Simulation summary

With rVV10, we obtain for TlCl2Br [Cm] a cell volume per atom of 30.1 Å^3/atom. Calculations on a (100)-oriented surface of BaGa3Al [I4mm] (11.4-Å-thick slab) with r2SCAN yield a work function φ of 3.51 eV. Calculations on a neutral native Zr interstitial in Pt3ZrTeSe7 [P3m1] (cell size N_atoms = 36) with N12 yield a density of electronic states g(E) within roughly 0.4 eV on either side of the Fermi level of 0.391 states/eV per atom. Calculations on the (100) surface of CaMnAsH [P4/nmm] (3.8 Å film) with r2SCAN yield a density of electronic states g(E) within roughly 0.2 eV on either side of the Fermi level of 0.274 states/eV per atom, a spin polarisation of the electronic states near the Fermi level of -4.25 % and a largest local spin magnetic moment μ_spin of 3.684 Bohr magnetons.